Simulation summary

Calculations on K2AuCoO4 (Pm) with r²SCAN yield a calculated largest eigenvalue gap in the neighborhood of the Fermi level of 1.279 eV and a calculated energy separation between the highest filled and lowest empty states of 1.279 eV.
With HSE06, we obtain for Sr on the Mg site (Sr_Mg) in alpha-magnesium nitride (1 of 24 replaced) a calculated largest eigenvalue gap in the neighborhood of the Fermi level of 2.377 eV and a calculated energy separation between the highest filled and lowest empty states of 2.377 eV. In experiments on undoped Mg3N2 (anti-bixbyite, Ia-3), the band gap is 2.8 eV.
With HSE06, we obtain for ordered Hg0.375Zn0.625Te (Cm) a calculated largest eigenvalue gap in the neighborhood of the Fermi level of 1.123 eV and a calculated energy separation between the highest filled and lowest empty states of 1.123 eV.
Calculations on Se substituting for Fe in rhombohedral BiFeO3 (R3c) (1 in 8) with PBEsol (remark: doubtful: the moment doesn't fit the electron count, so bands are partly filled on this k-mesh) yield a calculated largest eigenvalue gap in the neighborhood of the Fermi level of 0.596 eV and a calculated energy separation between the highest filled and lowest empty states of 0.000 eV.
Calculations on ordered Mg0.25Cd0.5Hg0.25Se (Pmm2) with HSE06 yield a calculated largest eigenvalue gap in the neighborhood of the Fermi level of 1.401 eV and a calculated energy separation between the highest filled and lowest empty states of 1.401 eV.
Calculations on magnesium metavanadate (C2/m) with r²SCANh yield a calculated largest eigenvalue gap in the neighborhood of the Fermi level of 3.836 eV and a calculated energy separation between the highest filled and lowest empty states of 3.836 eV.
Calculations on a neutral Te vacancy (next to 1 Bi and 2 Sb) in Bi3SbS2Te4 (P1) (30-atom cell) with HSE06+D3(BJ) yield a calculated largest eigenvalue gap in the neighborhood of the Fermi level of 0.867 eV and a calculated energy separation between the highest filled and lowest empty states of 0.867 eV.
With r²SCAN50, we obtain for a neutral As-on-Al antisite (next to 1 As and 3 P) in Ga4Al3P3As4 (Cm) (28-atom cell) a calculated largest eigenvalue gap in the neighborhood of the Fermi level of 2.029 eV and a calculated energy separation between the highest filled and lowest empty states of 2.029 eV.
With PBEsol, we obtain for CdHg4As2I4 (P21) a calculated largest eigenvalue gap in the neighborhood of the Fermi level of 0.689 eV and a calculated energy separation between the highest filled and lowest empty states of 0.689 eV.
With r²SCAN+D3(BJ), we obtain for CsRbSn2O3 (R-3m) a calculated largest eigenvalue gap in the neighborhood of the Fermi level of 1.412 eV and a calculated energy separation between the highest filled and lowest empty states of 1.412 eV.
With HSE06, we obtain for Cd substituting for Zn (site 2 of 4) in Hg2Zn4S3Se3 (P1) (1 in 8) a calculated largest eigenvalue gap in the neighborhood of the Fermi level of 1.409 eV and a calculated energy separation between the highest filled and lowest empty states of 1.409 eV.
With HSE06, we obtain for a neutral H interstitial in Cd2Zn5S7 (R3m) (42-atom cell) a calculated largest eigenvalue gap in the neighborhood of the Fermi level of 1.948 eV and a calculated energy separation between the highest filled and lowest empty states of 0.000 eV.